First-principles data

transition-state theory on HSE06-D3(BJ)//r2SCAN+rVV10 with a CCSD(T) cluster correction predicts that the etch step (*O)SiF3 + FNO(g) → *ONO + SiF4(g) (FNO breaking the last Si-O back bond; once the site has reacted with 1 HF) on geminal-silanol-terminated α-quartz SiO2(0001) (9.7 OH nm⁻²) (1.44 nm² cell) (remark: r2SCAN+rVV10 missed its lab check on barriers; a lower path may exist) has a decadic logarithm of the barrier-crossing frequency per vacant site in s⁻¹ from the gas at 1 Torr and 25 °C of -13.9, a decadic logarithm of the barrier-crossing frequency per vacant site in s⁻¹ from the gas at 1 Torr and 250 °C of -7.7, a decadic logarithm of the barrier-crossing frequency per vacant site in s⁻¹ from the gas at 1 Torr and 600 °C of -4.3, a log10 of the rate constant in per second for surmounting the barrier from an intermediate at 25 °C of -5.4, a log10 of the rate constant in per second for surmounting the barrier from an intermediate at 250 °C of 2.6 and a log10 of the rate constant in per second for surmounting the barrier from an intermediate at 600 °C of 6.8.